crystal; system; method; remark; result
clean Ru(0001) surface; "reaction CoCp(CO)2 → Co(C5H5)(CO)* + CO* (CoCp(CO)2 = dicarbonyl(cyclopentadienyl)cobalt) at a full inhibitor layer of acetylacetone (enol) (bound by Hacac → C5H7O2* + ½ H2; 2.5 per nm²), less one molecule per cell,, in-plane cell area 1.57 nm², pressure of the gas 10 Pa"; transition-state theory on optB88-vdW//r2SCAN+rVV10; "not checked against measurements; from a constrained structure, not a true saddle; its electronic state is in doubt; with estimated vibrations"; log10 of the reverse rate constant in s⁻¹ (250 °C) 9.8
clean W(110) surface; "reaction Hf(MeCp)2Me(OMe) → C14H19HfO* + H* (by C-H scission; Hf(MeCp)2Me(OMe) = methoxo(methyl)bis(methylcyclopentadienyl)hafnium) at a full inhibitor layer of acetic acid (bound by AcOH → C2H3O2* + ½ H2; 7.4 per nm²), less one molecule per cell,, in-plane cell area 1.48 nm², pressure of the gas 10 Pa"; transition-state theory on rev-vdW-DF2//r2SCAN+rVV10; "not checked against measurements; a product has no bond to the surface, and might desorb; an unconfirmed saddle; with estimated vibrations"; log10 of the reverse rate constant in s⁻¹ (250 °C) 1.9
bare Mo(110); "reaction MoOCl4 → MoCl4* + O* at a full inhibitor layer of butanethiol (bound by BuSH → C4H9S* + ½ H2; 5.9 per nm²), 1.54 nm² cell, gas at 10 Pa"; transition-state theory on rev-vdW-DF2//r2SCAN+rVV10; "not checked against measurements; each molecule is taken to wait as the bound ion; from a constrained structure, not a true saddle; the inhibitors move aside, over an unknown barrier; the top may be a constrained point on the way into the layer; with estimated vibrations"; log10 of the reverse rate constant in s⁻¹ (400 °C) 2.5